First-principles data

Tl4V2O7 [P-3m1], +2% uniaxial strain along [1-100], other dimensions held; GGA-PBE; hole conductivity effective mass (directional harmonic mean) 0.726 m_e; ΔE vs. the undeformed cell 0.873 meV atom⁻¹; uniaxial stress σ (positive in tension) 0.668 GPa
tetragonal Ag2 Mg1 Se4 Si1 [I-4], same cell size and shape as MgAg2SiS4; GGA-PBEsol; hole conductivity effective mass (directional harmonic mean) 0.485 m_e
Ga3As3H2, sheet; GGA-PBEsol; hole conductivity effective mass (directional harmonic mean) 0.134 m_e
orthorhombic Li3 O4 Ta1 [Pmn2_1], +1% axial strain along [001] at fixed cross-section; GGA-PBE (remark: doubtful); hole conductivity effective mass (directional harmonic mean) 3.323 m_e
rhombohedral Br3 Cs2 I3 Zr1 [R3m], biaxially strained by +1% in the (0001) plane; GGA-PBEsol; hole conductivity effective mass (directional harmonic mean) 0.716 m_e; ΔE vs. the undeformed cell 0.503 meV atom⁻¹; average in-plane stress (tensile positive) 0.200 GPa
alpha-MgSO4, biaxially strained by -0.5% in the (001) plane; GGA-PBEsol (remark: doubtful); hole conductivity effective mass (directional harmonic mean) 2.070 m_e
hexagonal C3 Si2 Zr1 [P6_3mc]; GGA-PBE; hole conductivity effective mass (directional harmonic mean) 0.314 m_e
hexagonal Al2 B2 N3 P1 [P-6m2]; PBE+D3(BJ); hole conductivity effective mass (directional harmonic mean) 0.260 m_e
β-Si3N4 [P6_3/m], ε_[0001] = -1%, uniaxial; LDA; hole conductivity effective mass (directional harmonic mean) 0.992 m_e
tetragonal Al2 La1 Lu1 O6 [I-42m], under 1.5 GPa pressure; GGA-PBE; hole conductivity effective mass (directional harmonic mean) 1.096 m_e
monoclinic Ge1 Hf3 O8 [C2/m]; PBE+rVV10L; hole conductivity effective mass (directional harmonic mean) 1.986 m_e
monoclinic Nb1 O10 Ta3 [Pm], sheared by +1.5% between the [100] and [001] axes; GGA-PBE (remark: doubtful: the differences between the cells may be largely numerical noise or rounding); hole conductivity effective mass (directional harmonic mean) 2.136 m_e
Bi2 O4 Sr1, two-dimensional crystal, in-plane εxx = εyy = +0.75%; GGA-PBE; hole conductivity effective mass (directional harmonic mean) 2.761 m_e; ΔE vs. the undeformed cell 0.277 meV atom⁻¹; mean in-plane stress (σxx + σyy)/2 (negative in compression) 0.537 N/m
orthorhombic B2 In1 N3 [Fmm2]; r2SCAN+rVV10; hole conductivity effective mass (directional harmonic mean) 1.075 m_e
monoclinic Hf1 O4 Zr1 [Pc]; GGA-PBEsol; hole conductivity effective mass (directional harmonic mean) 1.832 m_e
BaB2ZrO6 [R-3], -3% biaxial strain in the (0001) plane, other dimensions held; GGA-PBEsol (remark: doubtful); hole conductivity effective mass (directional harmonic mean) 7.951 m_e; ΔE vs. the undeformed cell 25.25 meV atom⁻¹
monoclinic Cd1 Mg3 S8 Zn4 [Pm]; GGA-PBE; hole conductivity effective mass (directional harmonic mean) 0.556 m_e
Cd3ZnSe4 [P3m1]; PW91; hole conductivity effective mass (directional harmonic mean) 0.202 m_e
CdZnSnO4 [Imma]; GGA-PBE (remark: doubtful: the gap is so narrow that the bands may be inverted); hole conductivity effective mass (directional harmonic mean) 1.583 m_e
Sb2 Se2 Te1, two-dimensional crystal, in-plane εxx = εyy = -0.8%; PBE+D3(BJ); hole conductivity effective mass (directional harmonic mean) 0.395 m_e
orthorhombic Hf1 O8 Ti3 [Cmmm]; r²SCAN; hole conductivity effective mass (directional harmonic mean) 2.267 m_e
trigonal Cd1 Mg1 S1 Se1 [P3m1]; PBE+D4; hole conductivity effective mass (directional harmonic mean) 0.406 m_e
15R-SiC, (0001) biaxial strain, ε∥ = +1%, ε⊥ = 0; GFN1-xTB (tight binding); hole conductivity effective mass (directional harmonic mean) 0.875 m_e; ΔE vs. the undeformed cell 3.609 meV atom⁻¹; average in-plane stress (tensile positive) 5.011 GPa [experiment: unstrained SiC (phase not stated): hole mass 1 m_e]
trigonal Ba2 Br6 Mg1 [P-3m1]; GLLB-SC; hole conductivity effective mass (directional harmonic mean) 3.684 m_e
cubic BaTiO3 [Pm-3m], -2% uniaxial strain along [001]; GLLB-SC (remark: doubtful); hole conductivity effective mass (directional harmonic mean) 0.726 m_e
glaserite K3NaS2O8, biaxially strained by +2.4% in the (10-10) plane; optB88-vdW (remark: doubtful); hole conductivity effective mass (directional harmonic mean) 4.103 m_e
monoclinic N8 Si3 Zr3 [Pm]; GGA-PBE (remark: doubtful); hole conductivity effective mass (directional harmonic mean) 1.517 m_e
monoclinic Al1 In3 N4 [Pm], ε_[100] = +2%, uniaxial; r²SCAN; hole conductivity effective mass (directional harmonic mean) 0.252 m_e; ΔE vs. the undeformed cell 3.932 meV atom⁻¹; uniaxial stress σ (positive in tension) 4.630 GPa
trigonal Ga2 In2 S1 Se3 [P3m1], biaxially strained by -2% in the (0001) plane; PBE+D3(BJ); hole conductivity effective mass (directional harmonic mean) 0.366 m_e; ΔE vs. the undeformed cell 6.528 meV atom⁻¹; average in-plane stress (tensile positive) -1.995 GPa
orthorhombic Mg1 O2 Zn1 [Pmc2_1], ε_[100] = +0.8%, uniaxial; GGA-PBEsol (remark: doubtful); hole conductivity effective mass (directional harmonic mean) 0.933 m_e
α-PbO2-type SnO2 [Pbcn]; PBE+D3 (remark: doubtful); hole conductivity effective mass (directional harmonic mean) 2.294 m_e
rhombohedral Al1 Cd1 In1 O4 [R3m]; GGA-PBE; hole conductivity effective mass (directional harmonic mean) 2.989 m_e